Relaxed structures from a DFT study of these cases:
- bulk wurtzite Al0.67Sc0.33N; ordered alloy with zigzag chains of the rarer cation, stress-free
- bulk bcc W; stress-free
- a shorted capacitor of wurtzite Al0.67Sc0.33N (0001) between W(110) electrodes; 8 cation planes thick, ordered alloy with zigzag chains of the rarer cation, bcc W strained to fit the film, abrupt single-domain model

They can include metastable forms, forms that only their symmetry keeps from distorting, and reference structures, such as a clean host or a free molecule. Many lattices were held, and may come from another functional. Learned potentials proposed many of the starting structures, and made any amorphous part.

A periodic stack of film and electrode (48 Al, 69 N, 24 Sc and 60 W atoms), relaxed in r2SCAN+rVV10 with its third lattice vector free:
201
Lattice="5.6364 0 0 -2.8182 14.7152 0 -0.0197 -2.8231 31.4766" pbc="T T T"
N 3.021 1.871 1.741
N 0.19 3.06 1.773
N 2.912 8.048 1.797
N 2.853 11.513 1.834
N 0.012 12.919 1.816
N 0.155 6.709 1.872
N 5.488 -0.039 1.987
N 2.705 4.932 2.086
N -0.138 9.833 2.051
Sc 1.956 0.05 2.239
Sc -0.815 4.892 2.271
Al 4.752 1.665 2.411
Al 1.936 3.235 2.433
Al -0.933 8.14 2.42
Al 1.822 13.008 2.392
Al 1.908 6.606 2.474
Sc 1.918 9.773 2.453
Al -0.996 11.485 2.459
N 4.641 1.775 4.281
N 1.825 3.104 4.295
N 1.82 6.705 4.339
N -1.027 8.032 4.307
N -1.055 11.594 4.329
N 1.773 12.913 4.278
N 2.044 0.009 4.432
N -0.749 4.896 4.477
N 2.013 9.801 4.577
Sc -0.044 -0.022 4.772
Sc 2.793 4.9 4.776
Al 2.862 1.665 4.897
Al 0.047 3.214 4.899
Al 0.031 6.586 4.9
Sc -0.09 9.816 4.863
Al 2.812 11.5 4.938
Al 0.005 13.046 4.891
Al 2.851 8.125 4.96
N 2.929 1.773 6.774
N 0.112 3.108 6.778
N 0.103 6.693 6.784
N 2.927 8.028 6.825
N 2.903 11.603 6.811
N 0.088 12.944 6.777
N 5.502 -0.006 6.937
N 2.693 4.898 6.955
N -0.148 9.818 7.014
Sc 1.943 0.007 7.299
Sc -0.854 4.897 7.274
Sc 1.951 9.812 7.312
Al 4.705 1.666 7.379
Al 1.89 3.219 7.377
Al 1.882 6.572 7.384
Al -0.934 8.123 7.417
Al -0.951 11.51 7.406
Al 1.864 13.053 7.394
N 4.625 1.767 9.265
N 1.81 3.118 9.263
N 1.809 6.673 9.262
N -1.007 8.022 9.29
N -1.022 11.611 9.284
N 1.792 12.955 9.275
N 2.024 0.008 9.446
N -0.774 4.897 9.429
N 2.033 9.811 9.481
Sc -0.046 0.003 9.826
Sc 2.782 4.898 9.773
Sc -0.065 9.818 9.788
Al 2.844 1.673 9.871
Al 0.025 3.221 9.857
Al 0.034 6.569 9.867
Al 2.842 8.116 9.872
Al 2.831 11.507 9.875
Al 0.015 13.057 9.883
N 0.091 3.123 11.737
N 0.111 6.664 11.742
N 2.918 8.004 11.747
N 2.904 11.613 11.748
N 2.916 1.77 11.755
N 0.091 12.968 11.762
N 2.705 4.888 11.937
N -0.114 0.011 12.002
N -0.147 9.818 11.959
Sc 1.969 9.803 12.239
Al 1.869 3.223 12.329
Sc -0.853 4.901 12.298
Al -0.938 8.102 12.34
Sc 1.969 0.016 12.355
Al 4.692 1.695 12.371
Al 1.885 6.562 12.357
Al -0.957 11.52 12.351
Al 1.868 13.041 12.38
N 1.76 3.138 14.201
N 1.813 6.631 14.238
N -1.007 7.979 14.208
N -1.052 11.64 14.223
N 4.59 1.804 14.255
N 1.768 12.938 14.252
N 2.057 9.788 14.381
N -0.792 4.898 14.477
N 2.055 0.05 14.578
Sc -0.069 9.807 14.639
Sc -0.086 0.009 14.776
Sc 2.765 4.86 14.777
Al 2.853 8.098 14.816
Al 2.812 11.487 14.844
Al 2.826 1.772 14.895
Al 0.003 3.213 14.901
Al 0.038 6.58 14.879
Al 0.008 13.021 14.891
N 2.936 7.986 16.683
N -0.195 9.792 16.694
N 2.855 11.602 16.72
N 0.158 6.694 16.763
N 0.072 12.898 16.776
N -0.093 0.002 16.883
Sc 1.999 0.01 17.207
Sc 1.881 9.792 17.234
Al -0.934 8.171 17.339
Al -0.998 11.394 17.302
Sc -0.332 4.748 17.403
Al 1.854 13.076 17.4
Al 2.655 3.039 17.482
Al -0.327 1.773 17.557
Al 1.875 6.738 17.555
W 2.34 4.951 19.687
W 0.447 0.024 19.842
W 1.337 2.478 19.778
W 4.182 2.532 19.81
W -1.319 9.869 19.846
W 0.45 7.414 19.912
W 3.306 7.442 19.857
W 2.462 12.198 19.918
W -0.353 12.301 19.855
W 3.308 0.064 19.95
W -0.526 4.996 20.048
W 1.471 9.808 20.022
W 1.429 -1.18 22.082
W 4.261 -1.181 22.089
W -0.446 1.272 22.085
W 2.355 1.269 22.074
W 0.49 3.71 22.093
W 3.25 3.713 22.085
W -1.418 6.164 22.117
W 1.44 6.175 22.088
W -0.453 8.61 22.115
W 2.401 8.61 22.129
W -2.283 11.078 22.116
W 0.503 11.09 22.125
W 0.488 0.04 24.341
W 3.299 0.051 24.328
W 4.246 2.493 24.324
W -0.446 4.938 24.336
W 2.369 4.928 24.336
W 0.508 7.393 24.333
W -0.447 12.308 24.342
W 2.375 12.306 24.34
W 1.415 2.489 24.355
W 3.321 7.39 24.372
W -1.373 9.85 24.351
W 1.439 9.852 24.35
W 1.408 -1.181 26.607
W 4.206 -1.173 26.553
W -0.468 1.26 26.608
W 2.363 1.267 26.603
W 0.486 3.705 26.591
W 3.332 3.715 26.595
W -1.359 6.17 26.593
W 1.444 6.159 26.57
W -0.407 8.63 26.579
W 2.42 8.621 26.589
W -2.334 11.069 26.565
W 0.479 11.08 26.556
W 5.022 -2.286 28.667
W 2.368 4.909 28.692
W 0.695 7.351 28.697
W 0.509 0.02 28.807
W 4.342 2.423 28.842
W 1.415 2.561 28.777
W -1.316 9.763 28.752
W 2.227 -2.555 28.907
W 3.188 0.006 28.905
W -0.567 4.988 28.926
W 3.355 7.402 28.869
W 1.477 9.944 28.883
N 4.674 -0.922 30.475
N 1.802 0.324 30.657
N 1.805 3.864 30.676
N -1.25 8.83 30.725
N 1.997 6.959 30.777
N 1.645 10.017 30.927
N -0.953 5.202 30.969
N 2.058 -2.744 31.135
Sc 2.762 11.806 31.236
N -0.808 2.118 31.27
Sc -0.117 7.056 31.335
Al 2.87 -1.105 31.376
Al 0.037 0.466 31.408
Sc 2.782 2.111 31.365
Al 2.85 5.312 31.399
Al 2.688 8.612 31.443
Al -0.113 10.226 31.403
Al 0.06 3.749 31.471

A periodic stack of film and electrode (48 Al, 69 N, 24 Sc and 60 W atoms), relaxed in r2SCAN+rVV10 with its third lattice vector free:
201
Lattice="5.6364 0 0 -2.8182 14.7152 0 0.3517 4.6899 31.4112" pbc="T T T"
Al 2.748 8.134 0.006
Sc -0.111 9.741 0.048
Al 2.848 11.374 0.084
N 2.799 1.771 1.664
N -0.004 3.103 1.713
N 0.162 6.841 1.779
N 2.971 7.951 1.833
N 0.007 12.941 1.759
N 2.89 11.559 1.946
N 2.603 4.862 2.048
N 2.599 14.74 1.994
Sc 4.739 4.966 2.204
N -0.179 9.837 2.203
Sc -0.957 14.709 2.339
Al 4.582 1.697 2.381
Al 1.764 3.189 2.392
Sc 1.937 9.765 2.372
Al 1.812 13.036 2.393
Al 1.88 6.572 2.462
Al -0.945 8.139 2.528
Al -0.982 11.52 2.516
N 4.503 1.807 4.252
N 1.698 3.082 4.258
N 1.767 6.677 4.325
N 1.724 12.953 4.287
N 4.813 4.919 4.412
N -1.056 8.008 4.37
N -1.066 11.631 4.371
N 2.006 9.799 4.539
N -0.863 14.718 4.472
Sc 2.726 4.867 4.763
Sc -0.098 9.826 4.816
Sc 2.677 14.739 4.805
Al 2.748 1.677 4.91
Al -0.067 3.236 4.878
Al -0.014 6.561 4.936
Al 2.778 11.513 4.917
Al -0.034 13.064 4.946
Al 2.801 8.114 4.962
N 2.839 1.783 6.781
N 0.019 3.129 6.762
N 0.046 6.668 6.809
N 2.863 8.017 6.826
N 2.849 11.618 6.798
N 0.036 12.964 6.816
N 2.626 4.892 6.939
N -0.193 9.819 6.983
N 2.609 14.732 6.957
Sc 4.699 4.903 7.331
Sc 1.902 9.818 7.301
Sc -0.948 14.727 7.335
Al 4.619 1.689 7.394
Al 1.801 3.232 7.385
Al 1.827 6.566 7.406
Al -0.987 8.13 7.404
Al -1.005 11.503 7.396
Al 1.814 13.055 7.415
N 4.544 1.789 9.271
N 1.725 3.128 9.264
N 1.755 6.673 9.288
N -1.062 8.033 9.281
N -1.076 11.601 9.275
N 1.743 12.951 9.293
N 4.785 4.909 9.479
N 1.984 9.815 9.452
N -0.863 14.722 9.485
Sc 2.699 4.896 9.831
Sc -0.103 9.821 9.791
Sc 2.687 14.729 9.839
Al 2.767 1.69 9.887
Al -0.046 3.225 9.888
Al -0.03 6.591 9.889
Al 2.792 8.136 9.879
Al 2.785 11.494 9.886
Al -0.043 13.038 9.893
N 2.849 1.79 11.76
N 0.034 3.123 11.762
N 0.049 6.696 11.766
N 2.871 8.042 11.76
N 2.861 11.588 11.765
N 0.036 12.931 11.77
N -0.177 9.821 11.943
N 2.628 4.899 11.98
N 2.611 14.724 11.995
Sc 4.729 4.914 12.293
Sc 1.9 9.815 12.315
Sc -0.916 14.716 12.293
Al 1.804 3.216 12.388
Al 1.831 6.6 12.366
Al -0.986 8.148 12.373
Al -0.999 11.485 12.386
Al 1.812 13.019 12.383
Al 1.797 16.416 12.392
N 1.768 6.7 14.232
N 4.585 8.054 14.25
N 1.712 3.109 14.262
N -1.073 11.578 14.268
N 1.74 12.908 14.253
N 1.701 16.529 14.267
N 4.814 4.921 14.446
N -0.836 14.706 14.436
N 1.982 9.818 14.488
Sc 2.709 4.898 14.731
Sc 2.685 14.721 14.713
Al -0.004 6.606 14.842
Sc -0.102 9.819 14.841
Al 5.582 3.227 14.886
Al 2.805 8.128 14.869
Al 2.794 11.502 14.904
Al -0.032 13.028 14.869
Al -0.071 16.393 14.894
N 0.111 6.707 16.708
N 2.91 8.001 16.734
N 0.046 12.917 16.743
N 5.641 3.119 16.786
N 2.891 11.629 16.802
N 2.545 14.724 16.793
N -0.034 16.499 16.786
N 2.648 4.883 16.851
N -0.18 9.813 17.023
Sc 4.725 4.952 17.247
Sc 1.946 9.79 17.338
Sc -1.003 14.681 17.308
Al 1.756 16.353 17.344
Al 1.789 3.28 17.392
Al 1.892 6.535 17.366
Al 4.688 8.111 17.383
Al -0.962 11.498 17.426
Al 1.815 13.083 17.374
W -0.377 9.759 19.741
W 3.321 4.912 19.918
W 3.375 12.22 19.929
W 0.549 12.292 19.942
W 1.579 14.696 19.883
W -0.292 17.061 19.945
W 2.51 17.177 19.943
W 0.569 4.931 20.022
W 4.281 7.344 19.997
W 1.456 7.381 20.006
W 2.439 9.769 20.097
W -1.274 14.656 20.09
W 4.333 3.649 22.149
W 1.535 3.653 22.153
W 2.45 6.102 22.184
W 5.253 6.097 22.176
W 0.541 8.566 22.194
W 3.395 8.559 22.196
W 1.483 11.006 22.161
W 4.341 11.01 22.161
W -0.342 13.447 22.177
W 2.45 13.458 22.169
W 0.61 15.915 22.174
W 3.405 15.918 22.175
W 0.567 4.881 24.403
W 3.383 4.878 24.411
W 1.501 7.331 24.431
W 4.319 7.334 24.432
W -0.371 9.777 24.424
W 2.446 9.778 24.432
W 0.583 12.239 24.424
W 3.399 12.227 24.415
W -1.298 14.686 24.43
W 1.528 14.687 24.408
W -0.359 17.131 24.399
W 2.453 17.144 24.407
W 5.246 6.116 26.639
W 1.507 11.004 26.644
W -1.32 18.362 26.612
W 1.488 18.369 26.625
W 2.468 6.114 26.66
W 0.552 8.549 26.685
W 3.38 8.538 26.684
W 4.336 11.006 26.682
W -0.343 13.467 26.671
W 2.485 13.463 26.695
W 0.601 15.919 26.669
W 3.412 15.915 26.653
W 0.573 4.92 28.655
W 2.331 9.864 28.795
W 3.445 12.206 28.837
W -0.396 17.147 28.794
W 0.576 12.256 28.905
W -1.215 14.711 28.932
W 1.706 14.697 28.89
W 2.387 17.252 28.944
W 3.314 4.852 28.98
W 4.318 7.289 28.998
W 1.514 7.367 29.033
W -0.448 9.733 28.956
N 2.127 11.395 30.52
N -0.839 12.799 30.534
N -0.712 16.111 30.724
N 2.275 17.53 30.99
Sc 5.635 4.777 31.215
Al 2.945 6.383 31.16
Al 0.192 8.011 31.221
Sc 3.11 9.42 31.285
N -0.526 9.763 31.251
N 2.264 14.466 31.269
Al 0.434 17.648 31.269
Al 0.348 11.335 31.36
